Crystal	Space group	Functional	Result
SrSnSi	C2/m	r²SCAN	avg. Im ε_inter for λ from 800 to 2500 nm 5.1
monoclinic AuZnF6	P2_1/c	r²SCAN	principal EFG component V_zz at the Zn site -7.31 ×10²¹ V/m²; asymmetry parameter η of the Zn EFG tensor 0.05; Zn quadrupolar coupling constant C_Q (absolute value) 21.6 MHz; position of the highest-frequency peak in the zinc NQR spectrum 6.47 MHz